| Crystal | Symmetry | System | Functional | Remark | Mean outward NN displacement Δr around the defect [Å] | Maximum host-atom displacement [Å] |
|---|---|---|---|---|---|---|
| rhombohedral zinc telluride (ZnTe) | R-3m, no. 166 | neutral vacancy on the tellurium sublattice (VTe), 28 atoms per supercell | r2SCAN+D3(BJ) | - | -0.291 | 0.563 |
| monoclinic ordered Sn0.75Si0.75Ge0.5C | Cm, no. 8 | neutral germanium-on-tin antisite defect (GeSn) (next to 4 C), 36 atoms per supercell | r2SCAN | - | -0.011 | 0.176 |
| rhombohedral scandium titanium vanadium oxide Sc2TiVO6 | R3, no. 146 | neutral vacancy on the vanadium sublattice (v(V)), 40 atoms per supercell | r2SCAN | not the ground state | 0.149 | 0.167 |
| orthorhombic Nb2RhAu2 intermetallic | Immm, no. 71 | neutral niobium-on-gold antisite defect (NbAu), 35 atoms per supercell | r2SCAN | - | 0.015 | 0.130 |
| monoclinic ordered InP0.5As0.375Sb0.125 | Cm, no. 8 | neutral vacancy on the indium sublattice (VIn) (site 6 of 8), 32 atoms per supercell | r2SCAN | - | -0.233 | 0.390 |
| monoclinic SrIr5Zn7 intermetallic | C2, no. 5 | neutral vacancy on the zinc sublattice (VZn) (next to 4 Ir, 1 Sr and 5 Zn), 26 atoms per supercell | r2SCAN | - | 0.004 | 0.421 |
| tetragonal gadolinium platinum germanide GdPt2Ge2 | P4/nmm, no. 129 | neutral platinum-on-germanium antisite defect (PtGe) (5-fold site), 30 atoms per supercell | PBEsol | - | 0.148 | 0.187 |
| monoclinic cobalt nickel silicide Co6NiSi7 | C2/m, no. 12 | neutral vacancy on the cobalt sublattice (VCo) (site 2 of 3), 28 atoms per supercell | PBEsol | - | -0.086 | 0.244 |
| hexagonal Mg3Ir2RhSn3 intermetallic | P-62m, no. 189 | neutral rhodium-on-iridium antisite defect (RhIr), 27 atoms per supercell | r2SCAN | - | 0.006 | 0.016 |
| rhombohedral ordered AlP0.5Sb0.5 | R3m, no. 160 | neutral vacancy on the aluminum sublattice (VAl) (next to 3 P and 1 Sb), 72 atoms per supercell | r2SCAN | - | -0.520 | 2.251 |
| hexagonal Nb2CN | P-6m2, no. 187 | neutral vacancy on the niobium sublattice (VNb) (next to 6 N), 32 atoms per supercell | r2SCAN | - | 0.087 | 0.096 |
| tetragonal Ca4RhPd3 intermetallic | P4/mmm, no. 123 | neutral rhodium-on-calcium antisite defect (RhCa), 32 atoms per supercell | r2SCAN | - | -0.215 | 0.291 |
| RuPd5GeSi2 | Amm2 | neutral Ge-on-Pd antisite (site 3 of 3), 36-atom cell | r2SCAN | - | -0.047 | 0.482 |
| Ti4SiC2Sb | P-6m2 | neutral Si-on-C antisite, 32-atom cell | r2SCAN | - | 0.178 | 0.184 |
| tetragonal Mn2Rh9Cu intermetallic | P4/mmm, no. 123 | neutral vacancy on the rhodium sublattice (VRh) (site 3 of 4), 48 atoms per supercell | r2SCAN | - | -0.041 | 0.065 |
| tetragonal La2Pt3InGa4 intermetallic | P-4m2, no. 115 | neutral indium-on-lanthanum antisite defect (InLa), 30 atoms per supercell | r2SCAN | - | 0.009 | 0.135 |
| hexagonal TaMo2CN2 | P-6m2, no. 187 | neutral vacancy on the molybdenum sublattice (VMo), 24 atoms per supercell | r2SCAN | - | 0.055 | 0.124 |
| tetragonal palladium nickel sulfide Pd3NiS4 | P42/m, no. 84 | neutral vacancy on the palladium sublattice (VPd) (site 1 of 2), 32 atoms per supercell | r2SCAN | - | 0.022 | 0.036 |
| tetragonal Cs2NbBr2I4 | I4/mmm, no. 139 | neutral vacancy on the niobium sublattice (VNb), 36 atoms per supercell | r2SCAN | - | 0.427 | 0.727 |
| orthorhombic gallium aluminum arsenide Ga5Al2As7 | Imm2, no. 44 | neutral arsenic-on-gallium antisite defect (AsGa) (site 3 of 3), 28 atoms per supercell | r2SCAN | - | 0.143 | 0.167 |
| hexagonal Ba3Ga5 intermetallic | P63/mmc, no. 194 | neutral vacancy on the barium sublattice (VBa) (18-fold site), 32 atoms per supercell | r2SCAN | - | 0.003 | 0.334 |
| orthorhombic niobium tungsten molybdenum sulfide NbW2MoS8 | Imm2, no. 44 | neutral vacancy on the sulfur sublattice (VS) (site 2 of 4), 24 atoms per supercell | r2SCAN+D3(BJ) | - | -0.060 | 0.080 |
| monoclinic ordered Sn0.5Ge0.5Se | Cm, no. 8 | neutral vacancy on the tin sublattice (VSn) (site 2 of 4), 48 atoms per supercell | r2SCAN | doubtful: the cells may differ in a second way, such as a distortion that only some of them made, so their differences needn't come from the stated change | 0.138 | 0.582 |
| In5GaP4Sb2 | C222 | neutral In vacancy (site 1 of 3), 24-atom cell | r2SCAN | - | -0.371 | 0.563 |
| hexagonal HfTaPd6 intermetallic | P63/mmc, no. 194 | neutral vacancy on the hafnium sublattice (VHf), 48 atoms per supercell | r2SCAN | - | -0.015 | 0.045 |
| orthorhombic Y4Au3Zn intermetallic | Pmm2, no. 25 | neutral vacancy on the yttrium sublattice (VY) (next to 3 Au and 4 Zn), 32 atoms per supercell | r2SCAN | - | -0.058 | 0.129 |
| tetragonal iron cobalt silicide Fe3Co4Si | I4/mmm, no. 139 | neutral vacancy on the cobalt sublattice (VCo), 32 atoms per supercell | r2SCAN | - | -0.037 | 0.098 |
| rhombohedral Mg3Pb4S3Se4 | R3m, no. 160 | neutral lead-on-magnesium antisite defect (PbMg) (site 3 of 3), 42 atoms per supercell | r2SCAN | - | 0.208 | 0.235 |
| cubic LaYGaAl intermetallic | F-43m, no. 216 | neutral vacancy on the aluminum sublattice (VAl), 32 atoms per supercell | r2SCAN | - | -0.055 | 0.065 |
| BiInSb6Te12 | P1 | neutral Te vacancy (site 1 of 12), 40-atom cell | r2SCAN+D3(BJ) | - | -0.150 | 0.440 |
| Mg3ZnO4 | C2/m | neutral O vacancy (site 2 of 4), 32-atom cell | r2SCAN | - | -0.041 | 0.261 |
| trigonal SnPt3S4Se4 | P3m1, no. 156 | neutral vacancy on the selenium sublattice (VSe) (site 2 of 4), 36 atoms per supercell | r2SCAN+D3(BJ) | - | -0.044 | 0.113 |